Simulation summary

amorphous SiO_x (x = 1.5) in a supercell of composition Si44O66, reaction Si-Si + H2O → Si-OH + H-Si of one molecule with one Si-Si bond, at one 2.33 Å bond picked as typical, with the attacked Si bonded to 3 O and 1 Si, and the leaving Si to 1 O and 3 Si at angles of 104°, 108° and 114° to the bond, at the transition state by r2SCAN+rVV10 (remark: the glass is a bond-switching model; other bonds change too; the highest of 2 saddles) → wavenumber of the imaginary mode with the remaining glass immobilised 703 cm⁻¹, distance of the leaving Si from the Si under attack 2.33 Å, d(Si–O) between the attacked atom and the O from the molecule 1.94 Å, distance d(O–H) between the molecule's O and the H being transferred 1.57 Å, separation between the departing silicon and the hydrogen being transferred 1.62 Å
amorphous Si3N4 surface with 4.3 NH2 nm⁻² and 4.3 NH nm⁻², tricarbonyl(trimethylenemethane)ruthenium adsorbed on a full inhibitor layer of trichloro(propyl)silane (bound by Si(nPr)Cl3 + H* → SiC3H7Cl2* + HCl; 2.6 per nm²), simulation cell cross-section 1.16 nm² by transition-state theory on r2SCAN+rVV10 (remark: not checked against measurements; one patch of a glass that a learned potential made; the slab has a lower form; with estimated vibrations) → Arrhenius activation energy for molecular desorption (250 °C) 0.51 eV, log10 of the prefactor of molecular desorption in s⁻¹ at 250 °C 17.6, log10 k_des (k_des in s⁻¹) for desorption of the intact molecule at 150 °C 11.5, log10 k_des (k_des in s⁻¹) for desorption of the intact molecule at 250 °C 12.7
α-Al2O3 [R-3c], As on O's site, charge -1, no free-carrier scattering, 1e20 defects/cm³ by HSE06 (partly with r2SCAN force constants) + T-matrix and Boltzmann transport (remark: the same calculation in r2SCAN missed its lab check on dopants that give free carriers) → average defect scattering rate of 2 THz phonons from mass contrast alone 0.41 ns⁻¹, average defect scattering rate of 3 THz phonons from mass contrast alone 2.8 ns⁻¹, average defect scattering rate of 4 THz phonons from mass contrast alone 15 ns⁻¹, average defect scattering rate of 6 THz phonons from mass contrast alone 130 ns⁻¹, average defect scattering rate of 8 THz phonons from mass contrast alone 67 ns⁻¹, average defect scattering rate of 12 THz phonons from mass contrast alone 30 ns⁻¹
Ti3AlC(001)/m-HfO2(001)/Ti3AlC(001) stack with an interstitial O, 4.1 Å deep in the electrode from interface 1, areal density 7.5×10¹³ cm⁻² by DFT (PBEsol) (remark: one site in one model) → qB(O), the net Bader charge -1.61 e
Cu in place of one W atom in the top plane of the W(110) surface by BEEF-vdW on rescaled rev-vdW-DF2 geometries (remark: the same calculation in rev-vdW-DF2 missed its lab check on pure metals) → substitutional energy of Cu at the W site (μ_Cu and μ_W from the pure solids) 0.34 eV, segregation energy E_seg with respect to the same type of site at a depth of 4.4 Å (negative if this site is favoured) -1.17 eV
unsupported 8-cation-layer (101) slab cleaved from ferroelectric o-HfO2 (Pca21), polar c axis, F⁻ adsorption on the positive face and F-for-O substitution on the negative face, 1 of each per 36 Å² surface cell by r2SCAN+rVV10 (remark: not checked against measurements; the k-mesh can miss a band edge) → bulk-referenced electron affinity (positive polarization face) 2.17 eV, E_vac − E_CBM(bulk) at the negative polar face 2.77 eV
clean TiN(100), Si2Cl6 adsorbed, simulation cell cross-section 1.16 nm² by rev-vdW-DF2//r2SCAN+rVV10 (remark: not checked against measurements; the adsorbed molecule has a nearly broken bond) → non-dissociative adsorption energy (negative if bound) -2.83 eV
Cl-passivated 2×1 Si(100) surface with each dimer atom capped by a single Cl, one impact of a neutral 15 eV Ar atom, incident along the normal, aimed at a point 0.1 Å from the highest Si atom, on a line that passes 0.75 Å from Cl 1.9 Å above the top and 0.10 Å from Si at the top, slab at 0 K by r2SCAN molecular dynamics (remark: not checked against measurements; one trajectory, not a mean) → kinetic energy of the scattered Ar 0.13 eV, scattered Ar energy normalized to its incident energy 0.9 %, exit angle of the scattered Ar from the surface normal 11 degrees, angle between the incoming and outgoing velocity vectors of the reflected argon 169 degrees